Q: What does MACE-MPA-0 (machine-learned potential) give for As3CuSn2 [Cc, monoclinic]?
A: The bulk modulus is 51 GPa.

Q: What does PBEsol give for CuFeCoSnGe [Pmma]?
A: The bulk modulus is 156 GPa.

Q: What does MACE-MPA-0 (machine-learned potential) give for LaO6SbSn [P312, trigonal]?
A: The bulk modulus is 124 GPa.

Q: What does PBEsol give for CaNRh [P4/mmm, tetragonal]?
A: The bulk modulus is 116 GPa.

Task: estimate the PET-OMat-S (machine-learned potential) result for Al4NiSi2Y2 [I4/mmm, tetragonal].
Answer: bulk modulus 93 GPa

Task: estimate the r2SCAN result for PbSbO2I [Cmcm].
Answer: bulk modulus 47 GPa

Q: What does PET-OMat-S (machine-learned potential) give for FeCo3Ni12 [P4/mmm]?
A: The bulk modulus is 181 GPa.

Q: What does MACE-MPA-0 (machine-learned potential) give for ordered Hg0.4Mg0.6S0.2Te0.1Se0.7 [Pm, monoclinic]?
A: The bulk modulus is 42 GPa.

Task: estimate the vdW-DF3-opt2 result for AsBiGa2 [I-42d, tetragonal].
Answer: bulk modulus 49 GPa

Q: What does MACE-MPA-0 (machine-learned potential) give for ordered CsCl0.75Br0.25 [I4/mmm, tetragonal]?
A: The bulk modulus is 13 GPa.

Q: What does PBEsol give for wolframite-type GaO4Ta?
A: The bulk modulus is 212 GPa.

Task: estimate the Stillinger-Weber (force field) result for Hg4STe6Zn3 [Cm, monoclinic].
Answer: bulk modulus 50 GPa

Task: estimate the MACE-MPA-0 (machine-learned potential) result for HfO6V2 [C2/m, monoclinic].
Answer: bulk modulus 118 GPa

Q: What does PET-MAD-S 1.6 (machine-learned potential) give for Bi3Ga2Mg3 [Fmmm, orthorhombic]?
A: The bulk modulus is 42 GPa.

Q: What does PBEsol give for CoIr2Ru [P4/mmm, tetragonal]?
A: The bulk modulus is 328 GPa.

Task: estimate the PET-OMat-S (machine-learned potential) result for Cu5In4Ni3 [P-3m1, trigonal].
Answer: bulk modulus 115 GPa